Calculated properties

PBE0-D3(BJ)/SMD//B3LYP-D4 predicts that Si–O scission in SiO₂ by NH₂OH(aq) (attacking atom: O, cluster model: Si(OH)₃-OSiH₃) (extra explicit waters: 3, etchant: 1 M, mechanism: associative) (remark: this method missed its lab check; in ωB97M-V/SMD it lies below a neighboring minimum, so is no barrier from that side) has a ΔG(separated reactants → TS2) at 25 °C (H transfer) of 82.9 kJ mol⁻¹ and a Gibbs free energy change from the isolated reactants to transition state 3 (silicon–oxygen bond scission) at 25 °C of 85.8 kJ mol⁻¹.
ωB97M-V/C-PCM//B3LYP-D4 predicts that the aqueous cleavage of the Si-O bond of SiF3-OSi(NH2)3 (a cluster model of silicon oxynitride) by OH⁻ (3 further explicit waters, etchant at 1 mol/L, associative path) (remark: this method missed its lab check; in ωB97M-V/SMD it lies below a neighboring minimum, so is no barrier from that side) has a ΔG(TS2, 2 H transfers) vs. separated reactants at 25 °C of 10.3 kJ mol⁻¹, a free energy of the Si–O bond-forming transition state TS3 relative to the isolated reactants at 25 °C of -34.4 kJ mol⁻¹ and a TS4 Gibbs energy ΔG referenced to the separate reactants at 25 °C (transfer of hydrogen) of -39.2 kJ mol⁻¹.
ωB97M-V/C-PCM//B3LYP-D4 predicts that aqueous-phase oxidation of SiH₂F-H at the Si-H bond by the HO₂⁻ anion (multistep oxidation in 1 M etchant with 3 extra explicit solvent waters) (remark: this method missed its lab check; probably too high, as this functional overestimates saddles with a long O-O bond) has a ΔG‡ of TS2 for H transfer with O–H formation, Si–H cleavage and O–O cleavage at 25 °C, measured from the separated reactants of 32.5 kJ mol⁻¹.
LC-ωPBE-D3(BJ)/SMD//B3LYP-D4 gives H₃PO₄-induced splitting of In(OH)₂(H₂O)-OIn(OH)₂(H₂O) (In₂O₃ model cluster) at its In–O bond under aqueous conditions (plus 3 explicit H2O, etchant conc. 1 M, route beginning with attachment of the incoming group to the metal) (remark: this method missed its lab check; in ωB97M-V/SMD it lies below a neighboring minimum, so is no barrier from that side; includes the metal's uptake of water; the metal may hold too few waters; forms with a further bridge, which can be much lower, were left out) a ΔG(separated reactants → TS2) at 25 °C (H transfer) of -81.0 kJ mol⁻¹.